With a mean-field microkinetic model on rev-vdW-DF2 (worse than guessing on published processes), we obtain for thermal ALD of Ni2Si on Ni-terminated δ-Ni2Si(100) (axes b < a < c) from Ni(dmap)2, then SiHCl3, then H2 (doses: 10 Pa for 2 s then 100 Pa for 10 s then 100 Pa for 10 s, with 5 s purges, dmap: 1-dimethylamino-2-propoxide) (remark: this model missed its lab check; growth from the precursor alone may be false; the model has no sink for the precursor's carbon, so any that stays limits growth; some by-products' volatility is assumed; self-limited growth, with solid Si3N4 favoured) a net Ni loading per cycle at T = 100 °C of 1.4 atoms/nm², a net Si loading per cycle at T = 100 °C of 0.71 atoms/nm², a net Ni loading per cycle at T = 200 °C of 6.8 atoms/nm² and a net Si loading per cycle at T = 200 °C of 3.4 atoms/nm².